{"compound": "beta-ZrF4 (100)", "system": "reaction Zr* + 4 F* + 3 Al(CH3)3(g) → Zr vacancy + ZrF(CH3)3(g) + 3 AlF(CH3)2(g) at a top Zr atom (originally bonded to 6 F), A = 1.54 nm² per surface cell", "method": "r2SCAN+rVV10", "remark": "this method missed its lab check on which materials etch", "energy of the overall reaction per atom removed [eV]": 4.37}
{"compound": "NiCl2 (bulk)", "space_group": "R-3m", "system": "etch reaction NiCl2(s) + HI(g) → NiClI(g) + HCl(g)", "method": "r2SCAN+rVV10", "energy of the overall reaction per atom removed [eV]": 2.37}
{"compound": "clean h-La2O3(0001)", "system": "reaction La* + 3 CH3OH(g) → La vacancy holding 3 H + La(OCH3)3(g) at a top La atom (originally bonded to 6 O), A = 1.20 nm² per surface cell", "method": "r2SCAN+rVV10", "remark": "this method missed its lab check on which materials etch", "energy of the overall reaction per atom removed [eV]": 0.82}
{"compound": "GaF3(01-12) at its fivefold site", "system": "reaction Ga* + 3 F* + 3 CH4(g) → Ga vacancy + Ga(CH3)3(g) + 3 HF(g) at a top Ga atom (originally bonded to 5 F), A = 2.01 nm² per surface cell", "method": "r2SCAN+rVV10", "remark": "this method missed its lab check on which materials etch", "energy of the overall reaction per atom removed [eV]": 7.79}